| crystal | symmetry | method | electron density-of-states effective mass [m0] | effective density of states for electrons at T = 300 K [cm^-3] | ΔE to next CB [eV] | hole effective mass [m0] | effective hole mass for density of states calculations [m0] | N<sub>V</sub> (300 K) [cm^-3] |
|---|---|---|---|---|---|---|---|---|
| CaSnO<sub>3</sub> | P2<sub>1</sub>/c | r2SCAN | 0.38 | 5.9e+18 | 2.58 | 4.9 | 10 | 8.2e+20 |